Calculated properties

La3YTe4O4 (C2) / r²SCAN+rVV10 (remark: doubtful: it includes the strain energy of another functional's geometry) / excess enthalpy over a mechanical mixture of Cmce LaTeO and Cmce YTeO 5.437 meV atom⁻¹